formula; space group; system; method; thermopower at 300 K for a doping level of 1e+18 cm⁻³ [μV/K]; thermopower at 300 K for a doping level of 1e+19 cm⁻³ [μV/K]; thermopower at 300 K for a doping level of 1e+20 cm⁻³ [μV/K]
Mg2CdTe3; Cc, #9; n-type conduction; HSE06+SOC; -267; -102; -26